Computed values

compound	system	theory	remark	net reaction energy per atom removed [eV]
α-AlF3(01-12) with one added AlF3 unit	reaction Al* + 3 F* + 3 Ga(NMe2)3(g) → Al(NMe2)3(g) + 3 GaF(NMe2)2(g) at the added Al atom (originally bonded to 5 F), 1.92 nm² cell	r2SCAN+rVV10	this method missed its lab check on which materials etch	4.48
NiCl₂(101̄4)	reaction Ni* + 2 Cl* + NH3(g) → Ni vacancy + NiCl2(NH3)(g) at a top Ni atom (originally bonded to 5 Cl), 1.44 nm² slab cell	rev-vdW-DF2//r2SCAN+rVV10	not checked against measurements	1.70
clean β-Ga₂O₃(010)	reaction Ga* + 3 Hhfac(g) → Ga vacancy holding 3 H + Ga(hfac)3(g) at a top Ga atom (originally bonded to 3 O), 1.37 nm² slab cell	r2SCAN+rVV10	this method missed its lab check on which materials etch; the surface is metastable, as it has a lower form	-4.37
LaF₃(0001)	reaction La* + 3 F* + 3 H(Me2amd)(g) → La vacancy + La(Me2amd)3(g) + 3 HF(g) (Me2amd = N,N'-dimethylacetamidinate) at a top La atom (originally bonded to 9 F), 1.33 nm² slab cell	r2SCAN+rVV10	this method missed its lab check on which materials etch	8.10